Mg3HgTe4 (P-43m)
functional: HSE06
calculated band gap: 1.98 eV